First-principles data

crystal  symmetry  case  functional  surface energy per unit area [J/m²]
Ba3S5Zr(100) surface  P4/mmm, No. 123  -  r2SCAN+rVV10  0.58
WSi12As6  R-3  (2-1-16) surface  r2SCAN  0.54